formula; space group; method; lightness in the CIE L*a*b* color space; a* value; b* value; C* (CIELAB color)
IrCo₂Zr₆; Immm; r2SCAN; 81; -1; 2; 2
Pt₃Ag₃Te₈; R3̄m; r2SCAN+rVV10; 73; -1; 3; 3
VEu₂O₄; C2/m; r2SCAN+U; 39; -3; -10; 10
Co₈Sc; I4/mmm; r2SCAN; 81; 1; 1; 2
GaTi8N4; I4/m; r2SCAN; 76; 1; 2; 2
Ca2LaRh2; Immm; r2SCAN; 78; -5; -1; 5
TaTi₂B₆; P6/mmm; r2SCAN; 77; -1; 2; 3
Ra3In2Bi4; C2/m; r2SCAN+rVV10; 71; -1; -2; 2
Al₃Ir₂La; P6/mmm; r2SCAN; 73; 3; 6; 7
YLaSe₂; R3m; r2SCAN+rVV10; 60; 13; 16; 21
NiNb₂SeS₄; Cmcm; r2SCAN+rVV10; 69; 3; 3; 4
Au₃Pt₂Sr; P6/mmm; r2SCAN; 77; 0.00; 2; 2
TiPd4Au2; C2/m; r2SCAN; 86; -3; 2; 3
AuPd₄Co; Pmmm; r2SCAN; 85; 1; 5; 5
GaTi₄C₂; Cmcm; r2SCAN; 75; -3; 2; 4
LaCa₂SrTe₄; P2/m; r2SCAN+rVV10; 48; 0.00; -12; 12
CuPdMg₃; Cmcm; r2SCAN; 87; -3; 2; 4
Zn₄Au₂Ag; P2₁/m; r2SCAN; 91; -1; 0.00; 2
RhCa₂O₃; Immm; r2SCAN; 44; 0.00; -4; 4
Al₇AgSr₂; P4̄m2; r2SCAN; 81; 0.00; -2; 2
CuPdSr₂As₄; Amm2; r2SCAN; 72; 3; 10; 11
Ac4Ir2Se; R-3m; r2SCAN+rVV10; 66; 12; -2; 12
Y2MgAl; Fm-3m; r2SCAN; 80; 2; 0.00; 2
Al₂CuZr₆; P6̄2m; r2SCAN; 80; 0.00; 4; 4